Simulation summary

crystal; case; functional; remark; result
amorphous oxide with a metal composition of In:Ga:Zn = 3:1:1; "O atom (bonded to 4 In; 3.93 Å from the defect) at an O vacancy with one H 2.8 Å away (charge -1; as H on metal; the missing O was bonded to 3 In; the metals nearest to the vacant site are In at 1.6 Å, In at 1.8 Å, In at 2.3 Å, In at 3.2 Å and Ga at 3.6 Å)"; r2SCAN; "such values missed their lab check; a learned potential made the glass; it may ionize in a larger cell; metals trap two of the electrons, and in HSE06 such forms are almost never as stable as charge +1"; "¹⁷O quadrupole coupling constant (C_Q) 2.68 MHz; electric field gradient asymmetry parameter 0.42"
a-InZnO (In:Zn = 1:5); "O atom (bonded to 3 Zn; to 4 Zn without the defect; 2.97 Å from the defect) at an O vacancy holding two H (charge 0; as two H on metals; the missing O was bonded to 4 Zn; nearest metals Zn at 1.7 Å, Zn at 2.0 Å, Zn at 2.1 Å, Zn at 2.6 Å and In at 3.1 Å)"; LAK on r²SCAN geometries; "such values missed their lab check; a learned potential made the glass"; ¹⁷O quadrupole coupling constant (C_Q) 3.24 MHz
amorphous oxide with a metal composition of In:Ga:Zn = 4:1:1; O atom (bonded to 4 In at 2.17 to 2.34 Å), defect-free, melt-quenched sample 6; r2SCAN; "such values missed their lab check; a learned potential made the glass"; "¹⁷O quadrupole coupling constant (C_Q) -2.73 MHz; electric field gradient asymmetry parameter 0.07"
a-InGaO (In:Ga = 1:5); O atom (bonded to 1 In and 2 Ga at 1.85 to 2.07 Å), defect-free, melt-quenched sample 7; r2SCAN; "such values missed their lab check; a learned potential made the glass"; "¹⁷O quadrupole coupling constant (C_Q) 6.35 MHz; electric field gradient asymmetry parameter 0.18"
Ga2O3 in the amorphous phase; "O atom (bonded to 3 Ga; 3.59 Å from the defect) at an O vacancy holding one H (charge +1; as H on metal; the missing O was bonded to 3 Ga; nearest metals Ga at 1.8 Å, Ga at 2.1 Å, Ga at 2.4 Å, Ga at 3.2 Å and Ga at 3.5 Å)"; HSE06 on r²SCAN geometries; "such values missed their lab check; a learned potential made the glass"; ¹⁷O quadrupole coupling constant (C_Q) 5.85 MHz
amorphous In-Ga oxide (In:Ga = 1:2); "O atom (bonded to 1 In and 2 Ga; to 2 In and 2 Ga without the defect; 2.89 Å from the defect) at an O vacancy (charge 0; the missing O was bonded to 1 In and 2 Ga; nearest metals Ga at 1.7 Å, In at 1.8 Å, Ga at 2.4 Å, Ga at 3.4 Å and Ga at 3.4 Å)"; LAK on r²SCAN geometries; "such values missed their lab check; a learned potential made the glass; it may ionize in a larger cell"; ¹⁷O quadrupole coupling constant (C_Q) -3.12 MHz
a-GaZnO (Ga:Zn = 2:1); O atom (bonded to 1 Ga and 3 Zn at 1.81 to 2.46 Å), defect-free, melt-quenched sample 7; r2SCAN; "such values missed their lab check; a learned potential made the glass"; "¹⁷O quadrupole coupling constant (C_Q) 3.76 MHz; electric field gradient asymmetry parameter 0.27"
amorphous In-Ga-Zn oxide (In:Ga:Zn = 5:1:6); "O atom (bonded to 2 In, 1 Ga and 1 Zn; 2.54 Å from the defect) at an O vacancy holding one H (charge +1; as H on metal; the missing O was bonded to 3 In and 1 Ga; nearest metals Ga at 1.7 Å, In at 2.4 Å, In at 2.4 Å, In at 2.8 Å and Zn at 3.5 Å)"; HSE06 on r²SCAN geometries; "such values missed their lab check; a learned potential made the glass"; ¹⁷O quadrupole coupling constant (C_Q) 3.11 MHz